amorphous SiO2 with 4.1 OH per nm², reaction [C6H5O]* + Ru(EtCp)2 → EtCp* + [C6H5O]Ru(EtCp) (Ru(EtCp)2 = bis(ethylcyclopentadienyl)ruthenium) at a full inhibitor layer of phenol (bound by phenol + OH* → C6H5O* + H2O; 4.1 per nm²), 1.45 nm² cell, gas at 10 Pa by transition-state theory on rev-vdW-DF2//r2SCAN+rVV10 (remark: not checked against measurements; from a constrained structure, not a true saddle; one patch of a glass that a learned potential made; the final products' energy is unknown; the slab has a lower form; with estimated vibrations) → log10 of the net rate per site in s⁻¹, ignoring competing reactions (150 °C) -63.6, log10 of the net rate per site in s⁻¹, ignoring competing reactions (250 °C) -52.1, log10 of the net rate per site in s⁻¹, ignoring competing reactions (350 °C) -44.2